Q: What does LC-ωPBE-D3(BJ)/SMD//B3LYP-D4 give for the aqueous oxidation of the Si-H bond of Si(OSiH3)(SiH3)(OH)-H (a cluster model of silicon with oxygen) by HO2⁻ (1 M etchant, +3 explicit H2O, multi-step oxidation) (remark: this method missed its lab check)?
A: The Gibbs energy barrier at 25 °C (largest rise from the reactants or any minimum reached first) is 80.2 kJ/mol and the log10 of the Eyring rate per bond in s⁻¹ (25 °C, 1 mol/L of etchant) is -1.3.

Task: estimate the ωB97M-V/C-PCM//B3LYP-D4 result for the aqueous Ge(OH)₂F-SiH₃ + HF₂⁻ reaction (Ge–Si cleavage, SiGe cluster model) (associative alternative to the lowest reaction path identified, at 1 M etchant with 3 more explicit waters) (remark: this method missed its lab check; ωB97M-V's barriers for Ge and SiGe are far above those from measured etch rates).
Answer: Gibbs energy barrier at 25 °C (largest rise from the reactants or any minimum reached first) 152.9 kJ/mol

Q: What does DLPNO-CCSD(T)/CBS//B3LYP-D4 plus ωB97M-V/SMD solvation give for the acid attack by aqueous H₃O⁺ on SiF₃-OH that hydrolyzes its Si-O bond (extra explicit waters: 3, etchant: 1 M, mechanism: associative) (remark: this method missed its lab check; probably too high, as the hydronium must stay beside the bond)?
A: The Gibbs energy barrier at 25 °C (largest rise from the reactants or any minimum reached first) is 82.4 kJ/mol and the log10 of the Eyring rate per bond in s⁻¹ (25 °C, 1 mol/L of etchant) is -1.6.

Task: estimate the LC-ωPBE-D3(BJ)/SMD//B3LYP-D4 result for the aqueous Al-N bond-breaking reaction between H₃PO₄ and the [Al(OH)₃-NH₂]⁻ cluster model of AlN in caustic solution (1 M etchant, 3 more waters treated explicitly, bond from the metal to the incoming group forms first) (remark: this method missed its lab check; the metal has fewer neighbors than in many solids, so may react far more easily than its film; the metal may hold too few waters; ωB97M-V's barriers on metals are below measured ones).
Answer: Gibbs energy barrier at 25 °C (largest rise from the reactants or any minimum reached first) 25.3 kJ/mol and log10 of the Eyring rate per bond in s⁻¹ (25 °C, 1 mol/L of etchant) 8.4

Q: What does PBE0-D3(BJ)/SMD//B3LYP-D4 give for Si-H bond breaking by aqueous OH⁻ etchant on silicon (SiH₂(SiH₃)-H cluster model) (extra explicit waters: 3, etchant: 1 M, mechanism: associative) (remark: this method missed its lab check)?
A: The Gibbs energy barrier at 25 °C (largest rise from the reactants or any minimum reached first) is 63.3 kJ/mol and the log10 of the Eyring rate per bond in s⁻¹ (25 °C, 1 mol/L of etchant) is 1.7.

Q: What does r²SCAN-D4/SMD//B3LYP-D4 give for the oxidative attack of aqueous HO₂⁻ on the Ge–Si bond of the Ge(GeH₃)(SiH₃)(OH)–SiH₃ cluster model of SiGe (1 M etchant, +3 explicit H2O, multi-step oxidation) (remark: this method missed its lab check; ωB97M-V's barriers for Ge and SiGe are far above those from measured etch rates)?
A: The Gibbs energy barrier at 25 °C (largest rise from the reactants or any minimum reached first) is 20.5 kJ/mol and the log10 of the Eyring rate per bond in s⁻¹ (25 °C, 1 mol/L of etchant) is 9.2.

Q: What does ωB97M-V/SMD//B3LYP-D4 give for the aqueous cleavage of the Si-O bond of Si(OSi(OH)3)(OH)2-OSi(OH)3 (a cluster model of SiO2) by F⁻ (extra explicit waters: 3, etchant: 1 M, mechanism: associative) (remark: this method missed its lab check)?
A: The Gibbs energy barrier at 25 °C (largest rise from the reactants or any minimum reached first) is 52.7 kJ/mol, the log10 of the Eyring rate per bond in s⁻¹ (25 °C, 1 mol/L of etchant) is 3.6 and the log10 of the second-order Eyring rate constant per bond in L mol⁻¹ s⁻¹ (25 °C, dilute limit) is 5.4.

Task: estimate the r²SCAN-D4/SMD//B3LYP-D4 result for the oxidative reaction between the ClO⁻ ion and the Si–H bond of Si(SiH₃)₃–H (a molecular model of silicon) in aqueous medium (alternative to the lowest reaction path found, via single-step oxidation, 3 extra explicit waters, c(etchant) = 1 mol/L) (remark: this method missed its lab check).
Answer: Gibbs energy barrier at 25 °C (largest rise from the reactants or any minimum reached first) 52.2 kJ/mol

Task: estimate the ωB97M-V/SMD//B3LYP-D4 result for the aqueous cleavage of the Si-Sn bond of SiF3-SnH3 (a cluster model of SiGeSn) by HF (3 further explicit waters, etchant at 1 mol/L, an alternative to the lowest path found, associative path) (remark: this method missed its lab check).
Answer: Gibbs energy barrier at 25 °C (largest rise from the reactants or any minimum reached first) 59.8 kJ/mol

Task: estimate the ωB97M-V/SMD//B3LYP-D4 result for the aqueous cleavage of the Si-O bond of Si(OH)3-OH by water (helped by H3PO4) (extra explicit waters: 3, etchant: 1 M, mechanism: associative) (remark: this method missed its lab check).
Answer: Gibbs energy barrier at 25 °C (largest rise from the reactants or any minimum reached first) 78.7 kJ/mol, log10 of the Eyring rate per bond in s⁻¹ (25 °C, 1 mol/L of etchant) -1.0 and log10 of the second-order Eyring rate constant per bond in L mol⁻¹ s⁻¹ (25 °C, dilute limit) -1.0

Task: estimate the LC-ωPBE-D3(BJ)/SMD//B3LYP-D4 result for Hf silicate Si-O scission by F⁻(aq) (cluster model Si(OH)₃-OHf(OH)₃) (associative alternative to the lowest reaction path identified, at 1 M etchant with 3 more explicit waters) (remark: this method missed its lab check; the metal has fewer neighbors than in many solids, so may react far more easily than its film; the metal may hold too few waters; forms with a further bridge, which can be much lower, were left out).
Answer: Gibbs energy barrier at 25 °C (largest rise from the reactants or any minimum reached first) 59.6 kJ/mol

Task: estimate the ωB97M-V/SMD//B3LYP-D4 result for the cleavage of the Si–N bond of the silicon nitride cluster model Si(OH)₃-N(SiH₃)₂ by H₃PO₄ in aqueous solution (extra explicit waters: 3, etchant: 1 M, mechanism: associative) (remark: this method missed its lab check; ωB97M-V's Si-N barriers are far below those from measured etch rates).
Answer: Gibbs energy barrier at 25 °C (largest rise from the reactants or any minimum reached first) 72.1 kJ/mol, log10 of the Eyring rate per bond in s⁻¹ (25 °C, 1 mol/L of etchant) 0.2 and log10 of the second-order Eyring rate constant per bond in L mol⁻¹ s⁻¹ (25 °C, dilute limit) 0.2

Task: estimate the r²SCAN-D4/SMD//B3LYP-D4 result for Ge–O bond cleavage in GeF₃-OSiH₃ (a cluster model of SiGe oxide) by HCl in aqueous solution (reactants plus 3 explicit H2O, preformed etchant complex conc. 1 M, associative mechanism, alt. to lowest path found) (remark: this method missed its lab check; rough, as a constrained structure stands in for a saddle).
Answer: Gibbs energy barrier at 25 °C (largest rise from the reactants or any minimum reached first) 37.4 kJ/mol

Q: What does ωB97M-V/C-PCM//B3LYP-D4 give for the reaction in which HF₂⁻ cleaves the B–O bond of the borosilicate glass model fragment B(OH)F-OSi(OH)₃ in an aqueous medium (extra explicit waters: 3, etchant: 1 M, mechanism: associative) (remark: this method missed its lab check)?
A: The Gibbs energy barrier at 25 °C (largest rise from the reactants or any minimum reached first) is 53.5 kJ/mol and the log10 of the Eyring rate per bond in s⁻¹ (25 °C, 1 mol/L of etchant) is 3.4.

Q: What does r²SCAN-D4/SMD//B3LYP-D4 give for the aqueous cleavage of the Si-N bond of Si(NH2)3-NHSi(NH2)3 (a cluster model of silicon nitride) by water (helped by H3PO4) (3 further explicit waters, etchant at 1 mol/L, an alternative to the lowest path found, associative path) (remark: this method missed its lab check; ωB97M-V's Si-N barriers are far below those from measured etch rates)?
A: The Gibbs energy barrier at 25 °C (largest rise from the reactants or any minimum reached first) is 40.8 kJ/mol.

Q: What does ωB97M-V/C-PCM//B3LYP-D4 give for the aqueous cleavage of the Si-O bond of SiF2-O in the ring SiF2O(SiH2O)2 (a cluster model of strained SiO2) by acid hydrolysis with H3O⁺ (extra explicit waters: 3, etchant: 1 M, mechanism: associative) (remark: this method missed its lab check; probably too high, as the hydronium must stay beside the bond)?
A: The Gibbs energy barrier at 25 °C (largest rise from the reactants or any minimum reached first) is 81.3 kJ/mol and the log10 of the Eyring rate per bond in s⁻¹ (25 °C, 1 mol/L of etchant) is -1.5.

Task: estimate the PBE0-D3(BJ)/SMD//B3LYP-D4 result for the aqueous cleavage of the Ta-N bond of TaO(OH)2-NHTaO(OH)2 (a cluster model of the oxidised surface of a nitride of Ta) by HO2⁻ (keeping its O-O bond) (1 M etchant, 3 more waters treated explicitly, bond from the metal to the incoming group forms first) (remark: this method missed its lab check; a lower path may exist; the metal has fewer neighbors than in many solids, so may react far more easily than its film; the metal may hold too few waters; ωB97M-V's barriers on metals are below measured ones; forms with a further bridge, which can be much lower, were left out).
Answer: Gibbs energy barrier at 25 °C (largest rise from the reactants or any minimum reached first, even off the path) 56.7 kJ/mol and log10 of the Eyring rate per bond in s⁻¹ (25 °C, 1 mol/L of etchant) 2.9

Task: estimate the PBE0-D3(BJ)/SMD//B3LYP-D4 result for the aqueous cleavage of the P-O bond of PO(OH)2-OPO(OH)2 (a cluster model of phosphosilicate glass) by F⁻ (extra explicit waters: 3, etchant: 1 M, mechanism: associative) (remark: this method missed its lab check).
Answer: Gibbs energy barrier at 25 °C (largest rise from the reactants or any minimum reached first) 90.8 kJ/mol and log10 of the Eyring rate per bond in s⁻¹ (25 °C, 1 mol/L of etchant) -3.1

Q: What does r²SCAN-D4/SMD//B3LYP-D4 give for the oxidation in water of the germanium–hydrogen bond of GeH₂(GeH₃)-H, a cluster representing germanium, by H₂O₂ (single-step oxidation in 1 M etchant, 3 extra water molecules treated explicitly) (remark: this method missed its lab check; B3LYP-D4 and ωB97M-V disagree, so the saddle may be misplaced; ωB97M-V's barriers for Ge and SiGe are far above those from measured etch rates)?
A: The Gibbs energy barrier at 25 °C (largest rise from the reactants or any minimum reached first) is 92.3 kJ/mol and the log10 of the Eyring rate per bond in s⁻¹ (25 °C, 1 mol/L of etchant) is -3.4.

Task: estimate the PBE0-D3(BJ)/SMD//B3LYP-D4 result for the aqueous cleavage of the Si-O bond of Si((CH2)3NH2)(OH)2-OSiH3 (a cluster model of a low-k film or a silane's monolayer) by F⁻ (extra explicit waters: 3, etchant: 1 M, mechanism: associative) (remark: this method missed its lab check).
Answer: Gibbs energy barrier at 25 °C (largest rise from the reactants or any minimum reached first) 79.7 kJ/mol and log10 of the Eyring rate per bond in s⁻¹ (25 °C, 1 mol/L of etchant) -1.2

Task: estimate the PBE0-D3(BJ)/SMD//B3LYP-D4 result for the NH₃-assisted Si-O hydrolysis step in aqueous etching of SiO₂ (modeled by the Si(OH)₂F-OSi(OH)₃ cluster) (extra explicit waters: 3, etchant: 1 M, mechanism: associative) (remark: this method missed its lab check).
Answer: Gibbs energy barrier at 25 °C (largest rise from the reactants or any minimum reached first) 49.4 kJ/mol and log10 of the Eyring rate per bond in s⁻¹ (25 °C, 1 mol/L of etchant) 4.1

Task: estimate the r²SCAN-D4/SMD//B3LYP-D4 result for the wet-etch step in which aqueous F⁻ breaks the B-N bond of the SiBN cluster model B(OH)₂-NHSiH₃ (extra explicit waters: 3, etchant: 1 M, mechanism: associative) (remark: this method missed its lab check).
Answer: Gibbs energy barrier at 25 °C (largest rise from the reactants or any minimum reached first) 59.7 kJ/mol and log10 of the Eyring rate per bond in s⁻¹ (25 °C, 1 mol/L of etchant) 2.3

Q: What does LC-ωPBE-D3(BJ)/SMD//B3LYP-D4 give for the aqueous cleavage of the Ge-Ge bond of Ge(GeH3)2(OH)-GeH3 (a cluster model of germanium) by HF (3 further explicit waters, etchant at 1 mol/L, an alternative to the lowest path found, direct path with no adduct) (remark: this method missed its lab check; rough, as a constrained structure stands in for a saddle; ωB97M-V's barriers for Ge and SiGe are far above those from measured etch rates)?
A: The Gibbs energy barrier at 25 °C (largest rise from the reactants or any minimum reached first) is 158.8 kJ/mol.

Q: What does r²SCAN-D4/SMD//B3LYP-D4 give for the aqueous cleavage of the Ge-Si bond of Ge(OSiH3)2(SiH3)-SiH3 (a cluster model of SiGe under its native oxide) by HF (explicit solvation by 3 further H2O, 1 mol dm⁻³ etchant, direct mechanism involving no adduct, as an alternative to the lowest route found) (remark: this method missed its lab check; ωB97M-V's barriers for Ge and SiGe are far above those from measured etch rates)?
A: The Gibbs energy barrier at 25 °C (largest rise from the reactants or any minimum reached first) is 148.3 kJ/mol.

Task: estimate the LC-ωPBE-D3(BJ)/SMD//B3LYP-D4 result for the splitting of Sn(OH)₃-OSn(OH)₃ (model cluster for SnO₂) at its Sn–O bond by aqueous HF with two etchant molecules taking part (+3 explicit H2O, 1 M etchant in already associated form, alternative to the lowest route found, entering ligand binds the metal first) (remark: this method missed its lab check; the metal has fewer neighbors than in many solids, so may react far more easily than its film; the metal may hold too few waters; ωB97M-V's barriers on metals are below measured ones; forms with a further bridge, which can be much lower, were left out).
Answer: Gibbs energy barrier at 25 °C (largest rise from the reactants or any minimum reached first) 71.2 kJ/mol

Q: What does ωB97M-V/SMD//B3LYP-D4 give for Ge–Ge bond cleavage in the SiGe cluster model Ge(GeH₃)(SiH₃)(OH)-GeH₃ by HF₂⁻ in aqueous solution (explicit solvation by 3 further H2O, 1 mol dm⁻³ etchant, direct mechanism involving no adduct, as an alternative to the lowest route found) (remark: this method missed its lab check; rough, as a constrained structure stands in for a saddle; ωB97M-V's barriers for Ge and SiGe are far above those from measured etch rates)?
A: The Gibbs energy barrier at 25 °C (largest rise from the reactants or any minimum reached first) is 143.8 kJ/mol.

Q: What does ωB97M-V/SMD//B3LYP-D4 give for the aqueous cleavage of the Si-C bond of Si(OH)3-C2H5 (a cluster model of a low-k film, as made or after a plasma) by HF (3 further explicit waters, etchant at 1 mol/L, an alternative to the lowest path found, dissociative path) (remark: this method missed its lab check; a structure keeps a stray imaginary mode)?
A: The Gibbs energy barrier at 25 °C (largest rise from the reactants or any minimum reached first) is 172.1 kJ/mol.

Q: What does PBE0-D3(BJ)/SMD//B3LYP-D4 give for Ge-Ge scission by H2O(l) (Ge model cluster: Ge(GeH₃)₂F-GeH₃) (neat H₂O, 3 added explicit H₂O, direct route other than the lowest-lying one located, no intermediate adduct) (remark: this method missed its lab check; ωB97M-V's barriers for Ge and SiGe are far above those from measured etch rates)?
A: The Gibbs energy barrier at 25 °C (largest rise from the reactants or any minimum reached first) is 149.4 kJ/mol.

Q: What does ωB97M-V/SMD//B3LYP-D4 give for the aqueous cleavage of the Si-O bond of Si(OSi(OH)3)2F-OSi(OH)3 (a cluster model of SiO2) by water (3 additional explicit water molecules, pure water, associative pathway, not the lowest one found) (remark: this method missed its lab check)?
A: The Gibbs energy barrier at 25 °C (largest rise from the reactants or any minimum reached first) is 66.1 kJ/mol.

Task: estimate the ωB97M-V/C-PCM//B3LYP-D4 result for the aqueous cleavage of the Hf-O bond of Hf(OH)3-OY(OH)2(H2O) (a cluster model of doped or mixed HfO2) by HCl (3 more waters included explicitly, 1 mol dm⁻³ etchant with its components already associated, metal first takes up the new ligand) (remark: this method missed its lab check; the metal has fewer neighbors than in many solids, so may react far more easily than its film; the metal may hold too few waters; ωB97M-V's barriers on metals are below measured ones; forms with a further bridge, which can be much lower, were left out).
Answer: Gibbs energy barrier at 25 °C (largest rise from the reactants or any minimum reached first) 87.6 kJ/mol and log10 of the Eyring rate per bond in s⁻¹ (25 °C, 1 mol/L of preassociated etchant) -2.6

Q: What does PBE0-D3(BJ)/SMD//B3LYP-D4 give for Ge-H bond breaking in GeH₃-H (etch species: HF₂⁻, solvent: water) (microsolvated by 3 additional H2O, c(etchant) = 1 mol/L, direct path without an adduct) (remark: this method missed its lab check; ωB97M-V's barriers for Ge and SiGe are far above those from measured etch rates)?
A: The Gibbs energy barrier at 25 °C (largest rise from the reactants or any minimum reached first) is 124.8 kJ/mol and the log10 of the Eyring rate per bond in s⁻¹ (25 °C, 1 mol/L of etchant) is -9.1.

Q: What does LC-ωPBE-D3(BJ)/SMD//B3LYP-D4 give for the aqueous oxidation of the Si-Si bond of Si(SiH3)(PH2)(OH)-SiH3 (a cluster model of silicon with phosphorus) by peracetic acid (3 further explicit waters, etchant at 1 mol/L, multistep oxidation) (remark: this method missed its lab check)?
A: The Gibbs energy barrier at 25 °C (largest rise from the reactants or any minimum reached first) is 106.2 kJ/mol and the log10 of the Eyring rate per bond in s⁻¹ (25 °C, 1 mol/L of etchant) is -5.8.